Relaxed structures from a DFT study of Cr on Si's site at the C core of the Frank partial of vacancy type in SiC (P63mc)

They can include metastable forms and reference structures, such as a clean host or a free molecule. Learned potentials proposed many of the starting structures, and made any amorphous part.

The defect in the dipole's cell (C360CrSi359, charge -2, net moment 4 μB), relaxed in r2SCAN:
720
Lattice="15.9459 -19.0004 0.0069 16.0182 19.0004 0.1043 0 0 12.3107" pbc="T T T"
C 15.936 -9.071 0.031
Si 19.473 -8.427 0.048
C 14.196 -6.488 0.046
C 21.252 -8.985 0.052
Si 24.799 -8.032 0.065
C 19.48 -6.54 0.068
Si 15.981 -5.927 0.063
Si 21.236 -5.858 0.072
C 16.029 -4.057 0.095
C 21.251 -3.995 0.088
C 10.713 -3.72 0.059
Si 17.793 -3.433 0.099
Si 12.546 -3.338 0.094
C 17.867 -1.562 0.132
Si 16.127 -0.933 0.144
Si 21.353 -0.904 0.13
C 8.983 2.879 0.119
C 14.287 3.411 0.15
C 19.487 3.42 0.136
Si 10.724 3.75 0.146
Si 21.25 3.978 0.128
Si 16.027 4.056 0.138
C 10.689 5.612 0.112
Si 7.115 5.764 0.068
C 21.275 5.844 0.1
C 16.008 5.93 0.114
Si 12.455 6.377 0.113
Si 17.77 6.568 0.107
C 7.127 7.672 0.064
C 12.468 8.257 0.093
C 17.767 8.461 0.088
Si 10.66 8.689 0.085
Si 15.992 9.078 0.088
C 10.664 10.57 0.067
C 12.683 -1.511 0.173
Si 10.968 -0.87 0.214
C 16.111 0.931 0.17
C 21.254 0.919 0.237
Si 19.529 1.548 0.182
Si 14.376 1.55 0.189
C 11.011 0.918 0.275
Si 9.175 1.025 0.349
Cr 6.528 0.285 1.149
C 8.001 -3.35 1.405
Si 4.471 -2.282 1.429
C 4.456 -0.386 1.383
Si 0.797 0.322 1.441
C 25.277 0.463 1.431
C 16.788 -16.751 1.483
C 18.621 -14.191 1.529
C 13.237 -14.037 1.511
Si 15.035 -13.489 1.521
C 15.045 -11.568 1.547
C 9.732 -11.104 1.523
Si 13.288 -10.824 1.54
C 7.945 -8.397 1.504
Si 11.515 -8.152 1.54
C 6.165 -5.687 1.48
Si 7.971 -5.241 1.463
C 2.63 -2.915 1.456
Si 27.189 0.527 1.524
C 6.358 2.486 1.524
Si 2.675 2.879 1.484
Si 20.408 -13.498 1.556
C 20.4 -11.568 1.578
Si 18.608 -10.988 1.565
C 18.597 -9.088 1.581
C 13.268 -8.932 1.555
C 23.925 -8.737 1.603
Si 16.829 -8.452 1.577
Si 22.118 -8.297 1.597
C 16.843 -6.563 1.599
C 22.118 -6.43 1.608
C 11.522 -6.271 1.555
Si 18.609 -5.931 1.609
Si 13.339 -5.833 1.587
Si 23.866 -5.703 1.603
C 18.645 -4.06 1.633
C 13.397 -3.984 1.629
C 23.842 -3.885 1.603
Si 15.179 -3.416 1.639
Si 20.396 -3.398 1.633
Si 9.808 -3.027 1.596
Si 25.493 -2.963 1.599
C 29.111 -2.933 1.581
Si 24.224 -1.085 1.563
C 30.897 -0.306 1.558
C 27.372 2.521 1.58
Si 29.19 3.023 1.59
Si 8.016 3.355 1.633
Si 23.879 3.789 1.587
C 8.044 5.261 1.619
C 23.934 5.641 1.599
C 18.639 5.929 1.648
Si 25.755 5.996 1.611
Si 9.776 6.114 1.643
Si 20.416 6.5 1.637
C 9.8 7.996 1.627
Si 7.982 8.385 1.607
C 15.123 8.423 1.631
C 20.417 8.384 1.62
Si 23.994 8.714 1.613
Si 13.329 8.944 1.629
Si 18.656 9.074 1.623
C 13.32 10.844 1.61
C 18.642 10.972 1.607
Si 11.511 11.306 1.605
Si 22.202 11.408 1.604
Si 16.859 11.632 1.606
C 11.496 13.22 1.595
C 16.841 13.55 1.589
Si 13.219 14.093 1.589
Si 18.64 14.175 1.582
Si 14.976 16.756 1.568
C 15.269 -1.552 1.682
C 20.485 -1.541 1.665
Si 13.54 -0.915 1.707
Si 18.728 -0.933 1.673
C 13.548 0.928 1.736
C 18.679 0.929 1.715
Si 16.948 1.562 1.706
C 11.672 3.323 1.695
C 16.89 3.439 1.679
C 22.092 3.355 1.669
Si 13.403 3.99 1.684
Si 18.64 4.052 1.672
C 13.369 5.843 1.655
Si 15.123 6.536 1.65
C 9.917 -1.188 1.766
Si 11.804 1.507 1.786
Si 22.177 1.498 1.806
C 8.683 -0.112 2.045
C 7.312 -0.66 2.669
Si 7.189 -2.554 2.913
Si 3.575 0.299 2.911
Si 24.468 1.266 2.93
C 14.046 -16.692 3.02
Si 15.879 -16.1 3.026
Si 8.848 -7.86 3.043
C 8.835 -5.965 3.023
Si 5.312 -4.954 3.012
C 5.348 -3.022 2.978
C 1.712 -0.324 2.975
C 3.594 2.248 3.013
Si 5.41 2.961 3.03
C 15.917 -14.17 3.056
Si 17.717 -13.553 3.071
Si 12.384 -13.301 3.053
C 17.719 -11.63 3.098
C 12.386 -11.385 3.075
Si 15.945 -10.968 3.091
Si 21.262 -10.872 3.127
Si 10.638 -10.575 3.065
C 15.936 -9.071 3.109
C 21.252 -8.985 3.131
C 10.602 -8.684 3.073
Si 14.179 -8.366 3.101
Si 19.473 -8.426 3.126
Si 24.799 -8.032 3.144
C 14.197 -6.488 3.124
C 19.48 -6.54 3.145
C 24.801 -6.163 3.142
Si 15.981 -5.927 3.14
Si 21.236 -5.858 3.149
Si 10.659 -5.578 3.092
Si 26.522 -5.257 3.14
C 10.707 -3.713 3.136
Si 22.991 -3.307 3.141
C 26.492 -3.331 3.136
Si 28.161 -2.327 3.116
C 23.152 -1.416 3.125
C 28.071 -0.271 3.077
Si 29.964 0.353 3.097
C 24.703 3.095 3.11
Si 26.544 3.319 3.126
C 5.372 4.924 3.104
C 26.605 5.246 3.147
Si 7.114 5.767 3.146
Si 23.076 6.32 3.146
C 7.126 7.673 3.146
C 10.664 10.57 3.146
C 21.304 10.838 3.145
C 15.974 10.98 3.149
Si 14.176 11.555 3.146
Si 19.539 11.582 3.143
C 14.148 13.495 3.13
C 19.527 13.498 3.125
Si 15.931 14.189 3.125
C 15.904 16.115 3.108
Si 17.733 16.751 3.091
C 16.029 -4.057 3.172
C 21.252 -3.995 3.166
Si 17.793 -3.433 3.177
Si 12.543 -3.338 3.169
C 17.866 -1.562 3.209
C 12.672 -1.51 3.243
Si 16.126 -0.933 3.22
Si 21.353 -0.904 3.207
C 16.11 0.932 3.245
C 8.984 2.88 3.189
C 14.287 3.411 3.226
C 19.487 3.421 3.214
Si 10.723 3.751 3.222
Si 21.25 3.978 3.205
Si 16.027 4.056 3.216
C 10.689 5.612 3.189
C 21.275 5.844 3.178
C 16.008 5.93 3.192
Si 12.455 6.377 3.191
Si 17.77 6.568 3.185
C 23.076 8.196 3.15
C 12.468 8.257 3.172
C 17.768 8.461 3.166
Si 10.661 8.689 3.164
Si 21.321 8.948 3.156
Si 15.992 9.078 3.166
Si 10.954 -0.874 3.286
C 11.012 0.914 3.345
C 21.254 0.919 3.315
Si 19.529 1.548 3.259
Si 14.375 1.55 3.263
Si 9.189 1.031 3.447
Si 6.333 0.22 4.27
C 4.483 -0.361 4.436
Si 7.972 -5.244 4.548
C 8.002 -3.353 4.497
C 2.629 -2.905 4.531
Si 4.461 -2.31 4.499
Si 0.791 0.322 4.517
C 25.277 0.463 4.509
C 16.786 -16.751 4.56
C 18.619 -14.192 4.608
C 13.237 -14.037 4.588
Si 15.034 -13.489 4.599
Si 20.403 -13.494 4.638
C 15.044 -11.568 4.625
C 9.732 -11.104 4.6
Si 18.606 -10.987 4.645
Si 13.288 -10.824 4.618
C 13.268 -8.931 4.633
C 7.945 -8.397 4.582
Si 11.514 -8.152 4.617
C 11.521 -6.27 4.632
C 6.165 -5.688 4.559
Si 24.224 -1.085 4.641
C 30.895 -0.306 4.638
Si 27.189 0.527 4.602
C 6.344 2.305 4.561
Si 2.672 2.878 4.553
Si 14.975 16.756 4.645
C 20.398 -11.566 4.662
C 18.597 -9.087 4.66
C 23.926 -8.738 4.682
Si 16.829 -8.452 4.654
Si 22.119 -8.297 4.675
C 16.844 -6.563 4.676
C 22.118 -6.43 4.686
Si 18.61 -5.931 4.686
Si 13.339 -5.833 4.664
Si 23.866 -5.702 4.681
C 18.645 -4.06 4.71
C 13.397 -3.983 4.704
C 23.842 -3.886 4.681
Si 15.18 -3.416 4.715
Si 20.396 -3.398 4.711
Si 9.812 -3.021 4.681
Si 25.493 -2.963 4.677
C 29.111 -2.933 4.659
C 20.486 -1.541 4.742
Si 18.728 -0.933 4.75
C 27.371 2.52 4.658
Si 29.19 3.023 4.667
Si 8.03 3.313 4.704
C 22.092 3.354 4.747
Si 23.879 3.788 4.665
Si 18.64 4.052 4.75
C 8.029 5.229 4.696
C 23.934 5.641 4.676
C 13.369 5.842 4.733
C 18.639 5.929 4.726
Si 25.755 5.996 4.689
Si 9.774 6.102 4.72
Si 15.123 6.536 4.728
Si 20.416 6.5 4.715
C 9.797 7.988 4.705
Si 7.982 8.384 4.685
C 15.122 8.423 4.709
C 20.417 8.385 4.699
Si 23.994 8.714 4.691
Si 13.329 8.944 4.707
Si 18.656 9.073 4.701
C 13.32 10.844 4.688
C 18.642 10.972 4.686
Si 11.511 11.306 4.683
Si 22.202 11.407 4.682
Si 16.859 11.633 4.684
C 11.496 13.22 4.673
C 16.842 13.554 4.667
Si 13.219 14.093 4.667
Si 18.641 14.173 4.659
C 15.267 -1.552 4.755
Si 13.537 -0.915 4.78
C 13.551 0.927 4.81
C 18.679 0.929 4.791
Si 16.948 1.562 4.782
C 11.672 3.321 4.769
C 16.89 3.439 4.756
Si 13.403 3.989 4.761
C 9.939 -1.185 4.862
Si 11.808 1.504 4.859
Si 22.176 1.498 4.884
C 8.755 -0.07 5.108
C 7.277 -0.56 5.667
Si 7.183 -2.517 5.976
C 1.72 -0.325 6.047
Si 3.568 0.303 6.003
Si 24.468 1.266 6.008
C 14.046 -16.692 6.098
Si 15.878 -16.1 6.104
C 15.916 -14.171 6.135
Si 17.715 -13.555 6.148
Si 12.384 -13.301 6.131
Si 10.638 -10.576 6.142
C 10.603 -8.684 6.15
Si 8.848 -7.861 6.122
C 8.837 -5.966 6.101
Si 5.316 -4.952 6.089
C 5.348 -3.009 6.052
C 3.588 2.239 6.089
Si 5.405 2.913 6.109
C 17.718 -11.632 6.176
C 12.386 -11.385 6.152
Si 15.944 -10.968 6.169
Si 21.264 -10.875 6.205
C 15.937 -9.072 6.187
C 21.254 -8.987 6.21
Si 14.179 -8.366 6.178
Si 19.474 -8.428 6.204
Si 24.8 -8.033 6.222
C 14.198 -6.488 6.2
C 19.481 -6.541 6.223
C 24.801 -6.163 6.22
Si 15.982 -5.927 6.218
Si 21.236 -5.858 6.227
Si 10.662 -5.578 6.17
Si 26.522 -5.257 6.218
C 16.03 -4.057 6.248
C 21.251 -3.995 6.244
C 10.712 -3.715 6.214
Si 12.548 -3.338 6.247
Si 22.991 -3.307 6.219
C 26.492 -3.33 6.214
Si 28.161 -2.327 6.194
C 23.151 -1.416 6.203
C 28.071 -0.271 6.156
Si 29.964 0.353 6.175
C 24.703 3.094 6.188
Si 26.544 3.319 6.204
C 5.382 4.883 6.165
C 26.605 5.246 6.225
Si 7.116 5.752 6.223
Si 23.075 6.319 6.223
C 7.126 7.662 6.222
C 23.076 8.196 6.228
C 12.468 8.256 6.249
C 17.767 8.461 6.244
Si 10.659 8.686 6.241
Si 21.321 8.949 6.234
Si 15.992 9.078 6.244
C 10.664 10.568 6.223
C 21.304 10.839 6.224
C 15.975 10.981 6.227
Si 14.176 11.555 6.223
Si 19.54 11.584 6.221
C 14.149 13.495 6.208
C 19.53 13.503 6.203
Si 15.931 14.189 6.203
C 15.906 16.116 6.186
Si 17.732 16.751 6.172
Si 17.794 -3.433 6.253
C 17.867 -1.562 6.285
C 12.687 -1.512 6.323
Si 16.128 -0.933 6.295
Si 21.352 -0.904 6.285
C 16.112 0.931 6.322
Si 14.377 1.55 6.339
Si 19.528 1.548 6.337
C 8.985 2.868 6.271
C 14.287 3.41 6.303
C 19.487 3.42 6.291
Si 10.727 3.746 6.299
Si 21.25 3.978 6.283
Si 16.027 4.055 6.293
C 10.687 5.607 6.266
C 21.275 5.844 6.255
C 16.008 5.93 6.27
Si 12.455 6.376 6.268
Si 17.77 6.568 6.262
Si 10.975 -0.872 6.369
C 11.036 0.917 6.428
C 21.253 0.919 6.392
Si 9.216 1.023 6.535
Si 6.351 0.228 7.369
C 4.493 -0.358 7.512
C 16.788 -16.753 7.638
C 6.168 -5.681 7.636
Si 7.974 -5.232 7.619
C 8.003 -3.327 7.562
C 2.632 -2.903 7.61
Si 4.464 -2.307 7.583
Si 0.796 0.322 7.598
C 25.276 0.463 7.587
C 6.348 2.29 7.642
Si 2.671 2.876 7.637
C 18.62 -14.198 7.684
C 13.236 -14.038 7.666
Si 15.034 -13.49 7.677
Si 20.409 -13.515 7.711
C 15.044 -11.569 7.702
C 20.402 -11.581 7.734
C 9.732 -11.104 7.678
Si 18.609 -10.993 7.721
Si 13.288 -10.825 7.695
C 18.599 -9.091 7.737
C 13.269 -8.932 7.71
Si 16.831 -8.454 7.732
C 7.945 -8.398 7.659
Si 11.516 -8.153 7.694
C 11.525 -6.272 7.708
Si 13.341 -5.834 7.741
C 29.113 -2.932 7.736
Si 24.223 -1.085 7.718
C 30.9 -0.306 7.714
Si 27.189 0.527 7.679
C 27.371 2.52 7.735
Si 29.19 3.023 7.745
Si 23.879 3.788 7.743
C 16.844 13.555 7.745
Si 13.219 14.093 7.745
Si 18.643 14.174 7.738
Si 14.976 16.756 7.724
C 23.926 -8.741 7.759
Si 22.12 -8.297 7.752
C 16.844 -6.564 7.754
C 22.119 -6.43 7.764
Si 18.61 -5.931 7.764
Si 23.866 -5.702 7.759
C 18.644 -4.06 7.788
C 13.401 -3.985 7.781
C 23.842 -3.885 7.758
Si 15.183 -3.417 7.792
Si 20.396 -3.398 7.788
Si 9.82 -3.018 7.756
Si 25.493 -2.963 7.754
C 15.277 -1.553 7.833
C 20.485 -1.541 7.82
Si 18.727 -0.933 7.828
Si 8.034 3.307 7.786
C 11.674 3.322 7.849
C 16.889 3.439 7.834
C 22.092 3.354 7.825
Si 13.405 3.99 7.839
Si 18.639 4.052 7.828
C 8.029 5.222 7.774
C 23.934 5.641 7.754
C 13.37 5.842 7.811
C 18.639 5.929 7.804
Si 25.755 5.996 7.766
Si 9.775 6.099 7.798
Si 15.124 6.536 7.806
Si 20.416 6.5 7.793
C 9.797 7.985 7.782
Si 7.981 8.38 7.762
C 15.122 8.423 7.786
C 20.417 8.385 7.776
Si 23.993 8.713 7.768
Si 13.329 8.944 7.784
Si 18.656 9.074 7.779
C 13.32 10.843 7.765
C 18.643 10.973 7.764
Si 11.511 11.305 7.76
Si 22.204 11.409 7.76
Si 16.86 11.634 7.762
C 11.497 13.219 7.75
C 9.956 -1.185 7.938
Si 13.551 -0.916 7.857
C 13.562 0.926 7.889
C 18.678 0.929 7.869
Si 11.823 1.506 7.94
Si 16.946 1.561 7.861
Si 22.176 1.498 7.962
C 8.766 -0.079 8.178
C 7.295 -0.569 8.732
C 5.354 -3.007 9.131
Si 7.192 -2.517 9.063
C 1.726 -0.325 9.126
Si 3.577 0.303 9.094
Si 24.467 1.266 9.086
C 14.047 -16.692 9.176
Si 15.879 -16.1 9.184
C 15.917 -14.171 9.212
Si 17.716 -13.556 9.227
Si 12.384 -13.301 9.209
C 12.386 -11.385 9.23
Si 15.944 -10.969 9.246
Si 10.638 -10.576 9.22
C 10.604 -8.685 9.227
Si 8.849 -7.861 9.196
C 8.84 -5.968 9.171
Si 10.665 -5.581 9.245
Si 5.319 -4.949 9.169
C 28.072 -0.27 9.232
C 3.592 2.237 9.17
Si 5.41 2.904 9.202
C 5.385 4.877 9.243
C 17.718 -11.633 9.253
Si 21.264 -10.876 9.278
C 15.937 -9.072 9.264
C 21.254 -8.987 9.285
Si 14.179 -8.367 9.256
Si 19.474 -8.428 9.281
Si 24.8 -8.033 9.298
C 14.197 -6.488 9.279
C 19.481 -6.541 9.3
C 24.801 -6.163 9.297
Si 15.982 -5.927 9.296
Si 21.236 -5.858 9.305
Si 26.522 -5.257 9.295
C 16.03 -4.057 9.327
C 21.251 -3.995 9.321
C 10.719 -3.72 9.286
Si 17.793 -3.433 9.332
Si 12.553 -3.34 9.323
Si 22.99 -3.307 9.297
C 26.492 -3.33 9.291
Si 28.161 -2.326 9.272
C 23.151 -1.416 9.28
Si 29.965 0.354 9.253
C 24.703 3.095 9.265
Si 26.544 3.319 9.281
C 26.605 5.246 9.303
C 10.687 5.607 9.345
Si 7.116 5.751 9.301
C 21.275 5.844 9.333
C 16.008 5.93 9.347
Si 23.075 6.319 9.301
Si 12.455 6.376 9.346
Si 17.77 6.568 9.34
C 7.127 7.662 9.298
C 23.076 8.196 9.306
C 12.468 8.255 9.327
C 17.768 8.461 9.321
Si 10.659 8.686 9.319
Si 21.322 8.949 9.312
Si 15.992 9.078 9.321
C 10.664 10.568 9.3
C 21.305 10.84 9.3
C 15.975 10.981 9.304
Si 14.176 11.556 9.301
Si 19.541 11.585 9.299
C 14.149 13.496 9.286
C 19.532 13.504 9.28
Si 15.932 14.19 9.282
C 15.908 16.117 9.264
Si 17.735 16.751 9.254
C 17.868 -1.562 9.365
C 12.703 -1.516 9.397
Si 10.997 -0.875 9.44
Si 16.128 -0.934 9.376
Si 21.352 -0.904 9.363
C 16.112 0.931 9.403
Si 14.378 1.549 9.422
Si 19.528 1.548 9.415
C 8.985 2.862 9.352
C 14.287 3.41 9.383
C 19.487 3.42 9.369
Si 10.728 3.745 9.379
Si 21.25 3.978 9.361
Si 16.027 4.055 9.371
C 11.045 0.916 9.502
C 21.253 0.919 9.47
Si 9.226 1.016 9.606
Si 6.364 0.203 10.479
C 8.018 -3.358 10.632
C 4.503 -0.362 10.598
C 16.79 -16.752 10.716
C 13.237 -14.037 10.744
C 7.946 -8.397 10.736
C 6.169 -5.684 10.713
Si 7.979 -5.243 10.692
C 2.634 -2.903 10.688
Si 4.47 -2.307 10.667
Si 0.798 0.322 10.679
C 25.277 0.463 10.664
C 6.355 2.296 10.742
Si 2.677 2.876 10.723
C 18.621 -14.195 10.761
Si 15.035 -13.489 10.755
Si 20.406 -13.501 10.786
C 15.044 -11.569 10.78
C 20.399 -11.571 10.805
C 9.732 -11.104 10.756
Si 18.608 -10.989 10.797
Si 13.288 -10.825 10.773
C 18.597 -9.088 10.814
C 13.268 -8.932 10.788
C 23.926 -8.739 10.835
Si 16.83 -8.453 10.81
Si 22.119 -8.297 10.829
Si 11.515 -8.153 10.772
C 16.844 -6.564 10.832
C 22.118 -6.431 10.841
C 11.523 -6.272 10.787
Si 18.61 -5.931 10.842
Si 13.339 -5.833 10.82
Si 23.866 -5.703 10.836
C 23.842 -3.885 10.836
Si 9.828 -3.031 10.827
Si 25.493 -2.963 10.832
C 29.112 -2.932 10.814
Si 24.223 -1.085 10.796
C 30.899 -0.306 10.79
Si 27.189 0.527 10.757
C 27.372 2.52 10.813
Si 29.19 3.023 10.823
Si 23.879 3.788 10.82
C 23.934 5.641 10.832
Si 25.755 5.996 10.844
Si 7.982 8.383 10.839
Si 23.994 8.714 10.845
C 13.32 10.844 10.843
C 18.643 10.973 10.841
Si 11.511 11.306 10.837
Si 22.203 11.409 10.837
Si 16.86 11.634 10.84
C 11.497 13.22 10.827
C 16.844 13.555 10.823
Si 13.219 14.093 10.822
Si 18.644 14.175 10.817
Si 14.977 16.757 10.802
C 18.644 -4.06 10.866
C 13.399 -3.984 10.862
Si 15.181 -3.416 10.872
Si 20.396 -3.398 10.866
C 15.273 -1.552 10.915
C 20.485 -1.541 10.898
Si 13.544 -0.917 10.941
Si 18.727 -0.933 10.907
C 18.679 0.929 10.948
Si 16.947 1.562 10.94
Si 8.032 3.313 10.868
C 11.673 3.322 10.929
C 16.889 3.439 10.913
C 22.092 3.354 10.902
Si 13.404 3.99 10.918
Si 18.639 4.052 10.905
C 8.029 5.228 10.852
C 13.369 5.842 10.888
C 18.639 5.929 10.881
Si 9.775 6.101 10.877
Si 15.124 6.536 10.883
Si 20.416 6.5 10.87
C 9.797 7.987 10.86
C 15.122 8.423 10.864
C 20.417 8.385 10.853
Si 13.329 8.944 10.862
Si 18.656 9.074 10.856
C 9.991 -1.202 10.995
C 13.554 0.926 10.973
Si 11.813 1.506 11.024
Si 22.176 1.498 11.039
C 8.795 -0.136 11.227
C 7.387 -0.679 11.716
Si 7.195 -2.523 12.118
Si 5.318 -4.945 12.246
C 5.355 -3.009 12.207
C 1.722 -0.323 12.201
Si 3.598 0.299 12.198
Si 24.468 1.266 12.164
C 14.046 -16.691 12.253
Si 15.88 -16.1 12.261
C 15.918 -14.17 12.289
Si 17.718 -13.554 12.304
Si 12.384 -13.301 12.286
C 17.719 -11.631 12.33
C 12.387 -11.385 12.308
Si 15.945 -10.968 12.323
Si 10.638 -10.576 12.297
C 10.603 -8.685 12.305
Si 14.179 -8.366 12.334
Si 8.848 -7.861 12.276
C 8.837 -5.967 12.253
Si 10.662 -5.582 12.326
Si 28.161 -2.326 12.349
C 28.071 -0.27 12.31
Si 29.965 0.354 12.33
C 3.599 2.245 12.253
Si 5.418 2.939 12.304
C 24.703 3.095 12.343
C 5.375 4.915 12.31
C 15.907 16.116 12.341
Si 17.737 16.753 12.334
Si 21.263 -10.873 12.355
C 24.801 -6.163 12.374
Si 26.522 -5.257 12.373
Si 22.991 -3.307 12.374
C 26.492 -3.33 12.368
C 23.152 -1.416 12.358
Si 26.544 3.319 12.359
C 26.605 5.246 12.38
Si 23.076 6.32 12.379
C 23.076 8.196 12.383
Si 21.322 8.949 12.389
C 21.304 10.838 12.378
C 15.975 10.98 12.381
Si 14.176 11.555 12.378
Si 19.541 11.585 12.376
C 14.149 13.495 12.363
C 19.532 13.503 12.358
Si 15.932 14.19 12.359
